Simulation summary

| formula | case | functional | remark | result |
|---|---|---|---|---|
| Au on Pt's site beside a vacancy of Se in free-standing monolayer 1T-PtSe2 | - | r2SCAN+rVV10 + SOC | such values missed their lab check | transition level above valence band (+1/0) 0.13 eV; transition level below conduction band (+1/0) 1.27 eV; transition level relative to the vacuum level (+1/0) -5.62 eV; transition level above valence band (0/-1) 0.97 eV; transition level below conduction band (0/-1) 0.42 eV; transition level relative to the vacuum level (0/-1) -4.78 eV |
| ZrO2 in the polar orthorhombic Pca2_1 structure with La replacing 6.25% of the cations and O vacancies on 1.56% (compensating) and 1.56% (uncompensated) of the O sites | zero external stress, one Zr30La2O62 SQS supercell, one domain, index 1 for the long axis and 3 for the polar axis, pointing along P relative to fluorite | DFT-HSE06 | not checked against measurements | elastic constant C44 83 GPa; elastic constant C55 69 GPa; elastic constant C66 102 GPa |
| ZrO2:Ca (Pca2₁, 3.12% cation-site substitution, 1.56% of O sites vacant for charge balance) | (001) film, ε_xx = ε_yy = -3%, single SQS cell (Zr31CaO63) | r2SCAN+rVV10 | - | effective coordination number of Ca 5.8; mean bond length of Ca 2.270 Å; effective coordination number of Zr 6.7; mean bond length of Zr 2.120 Å; effective coordination number of O 3.4; mean bond length of O 2.120 Å |
| amorphous In-Ga-Zn-O (In:Ga:Zn = 3:1:2) | O atom (bonded to 3 In; 3.76 Å from the defect) at interstitial H (charge -1; as a hydroxyl; nearest metals Ga at 2.4 Å, In at 2.6 Å, In at 2.7 Å, Zn at 3.3 Å and In at 3.6 Å) | DFT-r2SCAN | not checked against measurements; a learned potential made the glass; it may ionize in a larger cell; metals trap two of the electrons, and in HSE06 such forms are almost never as stable as charge +1; without the cell's charged background, about 0.2 eV higher per unit of positive charge; with the core hole its sign may differ | initial-state O 1s binding-energy shift (relative to its element's mean in the defect-free film) -0.65 eV; initial-state O 1s binding-energy shift (relative to the same atom without the defect) -0.19 eV |